First-principles data

Within HSE06 hybrid DFT, Ag2AlFeCl6I2 (P1) (2 + 2 superlattice) is found to have a formation energy per atom of -1.03 eV per atom. NaLiSc2S4 (P3m1) (1 + 1 superlattice) was studied in vdW-DF2, where its conduction-band effective mass equals 0.95 m_0. FeRuN4 (P2/m) (1 + 1 superlattice) was studied in DFT (PBEsol), where its formation energy per atom equals 0.07 eV per atom. Within HSE06 hybrid DFT, LiYbAg2SbP (P-3m1) (2 + 2 superlattice) is found to have a calculated bandgap of 0.00 eV. Ba2HgSn (P4/mmm) was studied in PET-MAD-S 1.6 (machine-learned potential), where its formation energy per atom equals -0.73 eV per atom. ScCo2AlGa (Cmmm) (1 + 1 superlattice) was studied in HSE06 hybrid DFT, where its N(E) within ~0.4 eV of EF equals 0.403 states/eV per atom. Within DFT (PBEsol), ZrTa3Sn2 (Fmm2) is found to have a N(E) within ~0.4 eV of EF of 0.682 states/eV per atom. Ca3Zn (P4/mmm) was studied in DFT (PBEsol), where its N(E) within ~0.4 eV of EF equals 0.932 states/eV per atom. lanthanum(III) sulfide (P2_1/m) was studied in DFT (PBEsol), where its formation energy per atom equals -2.17 eV per atom. Experimentally, La2S3 (phase not stated) has a formation enthalpy of -292 kcal/mol (298 K). Within r2SCAN+D3(BJ), a two-dimensional crystal of HfSSe (two layers, turned 180°, Se over S) is found to have an interlayer binding energy Eb of the two sheets of 0.212 J/m². CoNiFe2 (Imm2) was studied in r2SCAN meta-GGA, where its N(E) within ~0.4 eV of EF equals 0.844 states/eV per atom, its spin polarization P close to the Fermi level equals -69.35 % and its highest spin moment of any atom equals 2.685 μ_B. Ga2SSe2 (I4_1md) was studied in r2SCAN meta-GGA, where its calculated bandgap equals 2.31 eV.